DFT results

Formula & System & Method & Remark & Mixing enthalpy ΔH_mix with respect to MgFeClBr3 and MgFeClI3 in the same 2D structure [meV atom⁻¹] \\
\hline
MgFeClI2Br & sheet & r²SCAN & doubtful & -8.025 \\